First-principles data

## Ir$_2$AuSi$_2$(101) surface (I4/mmm), slab thickness = 6.9 Å
PBEsol results
E$_{vac}$ − E$_F$: 4.57 eV

## K$_3$WS$_4$ (I$\bar{4}$3m)
r2SCAN-L results
density of states within about 0.2 eV of the Fermi energy: 0.729 states/eV per atom